First-principles data

According to r²SCAN, the tantalum nickel arsenide TaNi$_{7}$As$_{2}$ (space group No. 139) has a resistivity times mean free path along worst axis of 50.9 ×10⁻¹⁶ Ω m² and a spin polarisation of current of 27 %.
According to r²SCAN, the rubidium actinium tungsten oxide RbAcW$_{2}$O$_{8}$ (space group No. 12) has a nearest neighbours (W–O) of 1.77 Å, a nearest neighbours (Ac–O) of 2.55 Å and a nearest neighbours (Rb–O) of 2.71 Å.
According to r²SCAN, Pt$_{3}$Cu$_{4}$Zn intermetallic (space group No. 71) has a formation energy of -0.3 eV per atom.
At the r²SCAN level, Li$_{3}$AlB$_{2}$O$_{6}$ (space group No. 2) shows an electron mass (at 11° from [111]) of 0.49 m_e, an electron mass (at 24° from [10−1]) of 0.66 m_e and an electron mass (at 14° from [1−11]) of 0.77 m_e.
According to r²SCAN, CaMg$_{3}$In$_{2}$ intermetallic (space group No. 12) has a field gradient Vzz (Ca) of 0.97 ×10²¹ V/m², a field gradient's asymmetry (Ca) of 0.07, a quadrupole coupling size (Ca) of 0.961 MHz and a highest NQR line (Ca) of 0.206 MHz.
At the r²SCAN+U+rVV10 shifted to the HSE06 gap level, VTl$_{2}$I$_{4}$Br$_{2}$ (space group No. 12) shows a refractive index at long wavelengths of 2.89, an electronic permittivity of 8.35, a refractive index at 589 nm of 1.99, a birefringence at long wavelengths of 0.417, a birefringence at 589 nm of 0.770 and an onset of direct absorption at 1 per μm of 1.21 eV.
At the r²SCAN level, the scandium rhodium palladium boride ScRh$_{2}$PdB (space group No. 123) shows a formation energy of -0.8 eV per atom.
According to r²SCAN, AgZn$_{8}$Ga$_{6}$ intermetallic (space group No. 148) has a permittivity at 633 nm (ε1) of -41 and a permittivity at 633 nm (ε2) of 29.
According to r²SCAN+rVV10, NiH6I2 (space group C2/m) has a formation energy of 0.0 eV per atom.
According to r²SCAN+rVV10, TiNb2Se6 (space group C2/m) has a quadrupole coupling size (Nb) of 53.4 MHz and a highest NQR line (Nb) of 8.87 MHz.
At the r²SCAN level, MgAgGa$_{2}$ intermetallic (space group No. 123) shows a shear modulus of 16.4 GPa, a Young's modulus of 45.7 GPa, a Poisson ratio of 0.39, a density of 6.46 g/cm³, a hydrostatic bulk modulus of 69.9 GPa and a universal anisotropy index of 3.6.
According to r²SCAN with spin–orbit coupling, cadmium sulfide (CdS) (space group No. 136) has a r2SCAN gap with the coupling of 1.74 eV. In the lab, CdS (phase not stated) shows a band gap of 2.4 eV (direct, bulk).
According to r²SCAN, Sr$_{2}$EuTl$_{3}$ intermetallic (space group No. 123) has a sizes of spin moments (with spin-orbit coupling, Eu) of 6.89 μB.
According to r²SCAN+rVV10, C$_{17}$H$_{15}$NNiO$_{5}$S (space group No. 2) has an electrons per atom (filled shells, C 2p) of 2.7, a band centre from the valence band top (filled shells, C 2p) of -5.40 eV, an electrons per atom (filled shells, O 2p) of 4.7, a band centre from the valence band top (filled shells, O 2p) of -4.19 eV, an electrons per atom (filled shells, S 3p) of 3.9 and a band centre from the valence band top (filled shells, S 3p) of -2.96 eV.
At the r²SCAN+rVV10 level, SiTeSe (space group No. 12) shows a nearest neighbours (Si–Se) of 2.27 Å and a nearest neighbours (Si–Te) of 2.51 Å.
According to r²SCAN, the magnesium aluminum chromium sulfide MgAlCrS$_{4}$ (space group No. 74) has a mean spins with what they induce (Cr) of 3 μB.